{"compound": "pristine wurtzite ZnO(10-10)", "system": "surface Zn atom (bonded to 3 O, and to Cl of the adsorbate; 0.1 Å above the adsorbate-free surface's top heavy atom; one of 3 alike) beside the adsorbed product of the step TiCl3* → TiCl2* + Cl* (earlier: TiCl4 dissociates at its bond to Cl), coverage 0.75 × 10¹⁴ cm⁻²", "method": "HSE06 ΔSCF on r2SCAN+rVV10 geometries", "remark": "its lab check passed, but had no case like this; its calibration, in a metal, may not carry over; the product may have lower forms", "BE(Zn 2p3/2) relative to E_vac of the surface prior to adsorption (single-line experimental calibration) [eV]": 1026.80}